- rock-salt PbSe (Fm-3m): DFT (r2SCAN) density 8.06 g/cm³, energy above competing phases -370 meV/atom, cohesive energy 3.35 eV/atom; vs experiment: density 8.1 g/cm³ (clausthalite, 288 K), cohesive energy 523 kJ/mol, or 2.71 eV per atom (heats of formation)